monoclinic hafnium(IV) oxide (space group P21/c, No. 14), Na_Hf, total magnetization (μB): 0 for q = -1, 1 for q = -2
functional: HISS
remark: one charge is never the lowest (negative U); one vibration describes it poorly; from an extrapolated curve; such values missed their lab check
Huang–Rhys factor in charge state -1, starting from the geometry of charge state -2: 51

alpha-quartz silicon(IV) oxide, Zn_Si, net magnetization 1 μB (q = +1), 0 μB (q = 0), metastable geometry for q = +1
functional: HSE06 hybrid DFT
remark: it has rearranged away from the named sites; the same atoms are lower as another defect; one vibration describes it poorly; such values missed their lab check
Huang–Rhys factor in charge state +1, starting from the geometry of charge state 0: 40
ħω_eff, charge state q = +1, along the +1/0 configuration coordinate: 18 meV
Huang–Rhys factor in charge state 0, starting from the geometry of charge state +1: 94
ħω_eff, charge state q = 0, along the +1/0 configuration coordinate: 15 meV
free-to-bound emission linewidth at 0 K (electron capture in charge state +1): 0.56 eV

beta-trisilicon tetranitride, Bi_Si, total magnetization (μB): 1 for q = -2, 0 for q = -3
functional: HSE06 hybrid DFT
remark: it has rearranged away from the named sites; one vibration describes it poorly; such values missed their lab check
Huang–Rhys factor in charge state -2, starting from the geometry of charge state -3: 32
ħω_eff, charge state q = -2, along the -2/-3 configuration coordinate: 39 meV
Huang–Rhys factor in charge state -3, starting from the geometry of charge state -2: 20
ħω_eff, charge state q = -3, along the -2/-3 configuration coordinate: 42 meV
photoluminescence linewidth at 0 K for recombination of a valence-band hole with the defect in charge state -3: 0.47 eV